We ran B3LYP-D4/C-PCM on the fourth intermediate in the aqueous cleavage of the Si-N bond of SiF3-NHSi(OH)3 (a cluster model of silicon nitride) by H3PO4 (3 further explicit waters, etchant at 1 mol/L, associative path; at this point: adduct) and found that its Si-N distance (bond to the leaving group) is 2.004 Å.
When the second transition state (TS2) for breaking the Si-N bond of the Si3N4 model cluster Si(NH2)2F-N(SiH3)2 with H2PO4⁻(aq) (3 further explicit waters, etchant at 1 mol/L, associative path; at this point: H transfer) is calculated with B3LYP-D4/C-PCM, the Si-N distance (bond to the leaving group) is 1.736 Å and the magnitude of the imaginary frequency is 1014 cm-1.
We ran B3LYP-D4/C-PCM on the second intermediate in the aqueous cleavage of the Si-N bond of Si(OSiH3)(NH2)2-NHSiH3 (a cluster model of silicon oxynitride) by two HF (3 further explicit waters, etchant at 1 mol/L, its parts already together, associative path; at this point: adduct) and found that its Si-N distance (bond to the leaving group) is 1.712 Å, its Si-F distance (new bond) is 1.716 Å and its angle between the new bond and the bond to the leaving group is 91 degrees.
We ran ωB97X-D3(BJ) on the transition state of the gas-phase ligand exchange Sc(Me-amd)Cp2 + SiH2Cl2 → ScCp2Cl + SiH2ClN(C(CH3)(NCH3))(CH3) (singlet path, step 1 of 2; Me-amd: N,N'-dimethylacetamidinate) and found that its Si-N distance (bond that the reaction forms) is 1.86 Å and its Si-N Mayer bond order (bond that the reaction forms) is 0.80.
We ran B3LYP-D4/C-PCM on the second intermediate in the aqueous cleavage of the Si-N bond of SiF3-NHSiH3 (a cluster model of silicon nitride) by H3PO4 (4 further explicit waters, etchant at 1 mol/L, associative path; at this point: adduct) and found that its Si-N distance (bond to the leaving group) is 1.920 Å, its Si-O distance (new bond) is 1.662 Å and its angle between the new bond and the bond to the leaving group is 88 degrees.
When the second transition state in the aqueous cleavage of the Si-N bond of Si(OPO(OH)2)(OH)2-NHSiH3 (a cluster model of nitride in phosphoric acid) by OH⁻ with N(CH3)4⁺ (3 further explicit waters, etchant at 1 mol/L, its parts already together, associative path; at this point: Si-N breaks) is calculated with B3LYP-D4/C-PCM, the Si-N distance (bond to the leaving group) is 2.477 Å and the magnitude of the imaginary frequency is 128 cm-1.
When the third transition state in the aqueous cleavage of the Si-N bond of Si(SiH3)2(NH2)-NHSiH3 (a cluster model of silicon-rich nitride) by water (helped by H3PO4) (3 further explicit waters, etchant at 1 mol/L, associative path; at this point: Si-O forms) is calculated with B3LYP-D4/C-PCM, the Si-N distance (bond to the leaving group) is 2.009 Å, the magnitude of the imaginary frequency is 75 cm-1, the Si-O distance (forming bond) is 2.490 Å and the angle between the forming bond and the bond to the leaving group is 85 degrees.
We ran B3LYP-D4/C-PCM on the second intermediate in the H3PO4-assisted hydrolysis of the Si–N bond of SiF3-NHSi(NH2)3 (silicon nitride cluster model) in aqueous solution (3 further explicit waters, etchant at 1 mol/L, associative path; at this point: adduct) and found that its Si-N distance (bond to the leaving group) is 1.739 Å, its Si-O distance (new bond) is 1.676 Å and its angle between the new bond and the bond to the leaving group is 125 degrees.
We ran B3LYP-D4/C-PCM on the second intermediate for Si-N bond breaking in wet etching of silicon nitride by aqueous OH⁻ (cluster model Si(NH2)2(OH)-NHSiH3) (6 further explicit waters, etchant at 1 mol/L, associative path; at this point: adduct) and found that its Si-N distance (bond to the leaving group) is 1.764 Å.
When the third intermediate in the aqueous cleavage of the Si-N bond of Si(NH2)2(OH)-NH2 (a cluster model of silicon nitride) by HF with HCl (3 further explicit waters, etchant at 1 mol/L, its parts already together, associative path; at this point: adduct) is calculated with B3LYP-D4/C-PCM, the Si-N distance (bond to the leaving group) is 1.839 Å.
We ran B3LYP-D4/C-PCM on the intermediate in the aqueous cleavage of the Si-N bond of Si(OPO(OH)2)(OH)2-NHSiH3 (a cluster model of nitride in phosphoric acid) by H2PO4⁻ (3 further explicit waters, etchant at 1 mol/L, associative path; at this point: adduct) and found that its Si-N distance (bond to the leaving group) is 2.005 Å.
We ran B3LYP-D4/C-PCM on the third TS of the Si-N hydrolysis of Si(NH2)2(OH)-NHSiH3 (Si3N4 cluster model) in water (1 further explicit water, in pure water, associative path; at this point: H transfer) and found that its Si-N distance (bond to the leaving group) is 2.004 Å and its magnitude of the imaginary frequency is 561 cm-1.
We ran B3LYP-D4/C-PCM on TS1 for H3PO4 cleavage of the Si-N bond in Si(NH2)(OH)2-N(SiH3)2, a Si3N4 cluster model, in the presence of H3O⁺ in water (3 further explicit waters, etchant at 1 mol/L, its parts already together, associative path; at this point: Si-O forms) and found that its Si-N distance (bond to the leaving group) is 1.708 Å, its magnitude of the imaginary frequency is 66 cm-1, its Si-O distance (forming bond) is 2.343 Å and its angle between the forming bond and the bond to the leaving group is 83 degrees.
We ran ωB97X-D3(BJ) on an intermediate of the gas-phase ligand exchange Ta(N(CH3)2)5 + SiH2Cl2 → TaH(N(CH3)2)4 + SiHCl2N(CH3)2 (spin multiplicity 1, containing both the breaking and the forming bonds) and found that its Si-N distance (bond that the reaction forms) is 1.81 Å and its Si-N Mayer bond order (bond that the reaction forms) is 0.88.
When the product complex of the gas-phase reaction Si(CH3)2(N(CH3)2)2 + Si(OH)3(Si(OH)3) → Si(CH3)2(N(CH3)2)(Si(OH)3) + Si(OH)3(N(CH3)2) (singlet; second reactant: a molecular model of an oxygen vacancy, which is an Si-Si bond; surface modeled: silica) is calculated with ωB97X-D3(BJ), the Si-N distance (bond that the reaction breaks) is 4.86 Å, the Si-N Mayer bond order (bond that the reaction breaks) is 0.00, the Si-Si distance (bond that the reaction breaks) is 4.08 Å, the Si-Si Mayer bond order (bond that the reaction breaks) is 0.00, the Si-Si distance (bond that the reaction forms) is 2.33 Å and the Si-Si Mayer bond order (bond that the reaction forms) is 0.89.
When the first transition state in the aqueous cleavage of the Si-N bond of Si(CH2SiH3)(OH)2-NHSiH3 (a cluster model of SiCN) by HF with HCl (3 further explicit waters, etchant at 1 mol/L, its parts already together, associative path; at this point: Si-F forms) is calculated with B3LYP-D4/C-PCM, the Si-N distance (bond to the leaving group) is 1.885 Å, the magnitude of the imaginary frequency is 180 cm-1, the Si-F distance (forming bond) is 2.409 Å and the angle between the forming bond and the bond to the leaving group is 170 degrees.
We ran B3LYP-D4/C-PCM on the second intermediate in the aqueous cleavage of the Si-N bond of Si(OH)F2-NHSiH3 (a cluster model of silicon nitride) by F⁻ with NH4⁺ (3 further explicit waters, etchant at 1 mol/L, its parts already together, associative path; at this point: adduct) and found that its Si-N distance (bond to the leaving group) is 1.962 Å.
We ran B3LYP-D4/C-PCM on intermediate 1 for NH3-assisted Si-N hydrolysis of Si(NH2)(OH)2-NH2 (Si3N4 cluster model) in water (3 further explicit waters, etchant at 1 mol/L, associative path; at this point: adduct) and found that its Si-N distance (bond to the leaving group) is 2.080 Å.
When the first intermediate in the aqueous cleavage of the Si-N bond of Si(OSiH3)3-NHSiH3 (a cluster model of silicon oxynitride) by H2F3⁻ (3 further explicit waters, etchant at 1 mol/L, associative path; at this point: adduct) is calculated with B3LYP-D4/C-PCM, the Si-N distance (bond to the leaving group) is 1.751 Å, the Si-F distance (new bond) is 1.781 Å and the angle between the new bond and the bond to the leaving group is 87 degrees.
When TS3 (aq.) of F⁻ etching of the Si-N bond in cluster SiF3-NHSiF3 modelling Si3N4 (3 further explicit waters, etchant at 1 mol/L, associative path; at this point: 3 H transfers) is calculated with B3LYP-D4/C-PCM, the Si-N distance (bond to the leaving group) is 1.910 Å and the magnitude of the imaginary frequency is 545 cm-1.
When the initial intermediate formed as H3PO4 with H3O⁺ breaks the Si-N bond of the silicon nitride model cluster Si(NH2)(OH)2-NHSiH3 in aqueous solution (3 further explicit waters, etchant at 1 mol/L, its parts already together, associative path; at this point: adduct) is calculated with B3LYP-D4/C-PCM, the Si-N distance (bond to the leaving group) is 1.719 Å.
When TS3 for Si–N cleavage in SiF3-N(SiH3)2 (Si3N4 cluster model) by HF in water (4 further explicit waters, etchant at 1 mol/L, associative path; at this point: Si-O forms) is calculated with B3LYP-D4/C-PCM, the Si-N distance (bond to the leaving group) is 1.953 Å, the magnitude of the imaginary frequency is 80 cm-1, the Si-O distance (forming bond) is 3.045 Å and the angle between the forming bond and the bond to the leaving group is 86 degrees.
When the fourth intermediate in the aqueous cleavage of the Si-N bond of SiF3-NHSiH3 (a cluster model of silicon nitride) by H3PO4 (6 further explicit waters, etchant at 1 mol/L, associative path; at this point: adduct) is calculated with B3LYP-D4/C-PCM, the Si-N distance (bond to the leaving group) is 1.951 Å.
We ran B3LYP-D4/C-PCM on intermediate 1 for Si-N scission in Si(NH2)(OH)2-NH2 (Si3N4 cluster model) by aqueous H2PO4⁻ (3 further explicit waters, etchant at 1 mol/L, associative path; at this point: adduct) and found that its Si-N distance (bond to the leaving group) is 1.944 Å.